{"formula": "LaRu2C2", "sg": "Fddd", "case": "(111) surface", "xc": "r2SCAN", "adsorption energy of O from the exchange-correlation functional chosen for this run [eV]": -0.87}
{"formula": "Hf8Ge13Te3", "sg": "P-1", "xc": "r2SCAN", "magnetization M [μB per atom]": 0.0}
{"formula": "Ruddlesden–Popper Cs2SnI2Cl2", "xc": "vdW-DF-cx", "heat of formation [eV per atom]": -1.5}
{"formula": "Nb6Mo3O18(SeO3)4(SeO4)2", "sg": "C2", "xc": "HSE06+D3", "magnetization M [μB per atom]": 0.0}
{"formula": "GaInAs2 on InAs at −0.5% strain, cation first", "xc": "PBE", "remark": "positive if it keeps its carrier in the second material", "VBO [eV]": -0.118, "conduction band offset (CBO) [eV]": 0.0148}
{"formula": "SnSiO3", "sg": "R-3", "xc": "r2SCAN+rVV10", "V/N [Å³/atom]": 13}
{"formula": "Ba8Pt3P3(21-31) surface", "sg": "R3", "xc": "r2SCAN", "surface energy per unit area [J m⁻²]": 0.5}
{"formula": "Cd3O(OH)4", "sg": "R-3m", "xc": "vdW-DF-cx", "V/N [Å³/atom]": 10}
{"formula": "tungsten monocarbide", "sg": "Fm-3m", "xc": "r2SCAN+rVV10", "magnetization M [μB per atom]": 0.0}
{"formula": "1T-platinum ditelluride", "xc": "optB86b-vdW", "magnetization M [μB per atom]": 0.0}
{"formula": "InBS3", "sg": "Cc", "xc": "r2SCAN", "ρ_calc [g/cm³]": 3.85, "ΔE vs. competing phases [meV/atom]": 82, "cohesive energy (E_coh) [eV per atom]": 4.04}
{"formula": "AgV2SbO8", "sg": "C2/m", "xc": "LDA", "V/N [Å³/atom]": 14}
{"formula": "La2AlGe", "sg": "Amm2", "xc": "PBE", "ρ_calc [g/cm³]": 5.59, "ΔE vs. competing phases [meV/atom]": 22, "cohesive energy (E_coh) [eV per atom]": 4.56, "total DOS at the Fermi energy [per eV per atom]": 0.94}
{"formula": "threefold vacancy beside Sn and Sr in HfO2, 3 nm on 3 nm of SiO2", "xc": "r2SCAN (Freysoldt)", "binding energy E_bind [eV]": 2.80, "memory window [V]": 4.46, "log₁₀(t_ret/s)": 7.05, "log10 erase time (s)": -0.426}
{"formula": "LiLaSb(110) surface", "sg": "F-43m", "xc": "r2SCAN", "work function Φ [eV]": 2.3}
{"formula": "Pt3In4", "sg": "C2/m", "xc": "r2SCAN", "heat of formation [eV per atom]": -0.5}